ZnCd6S2Se5 in R3m, No. 160 was studied in DFT-PBEsol, where its elastic Debye temperature equals 200.6 K.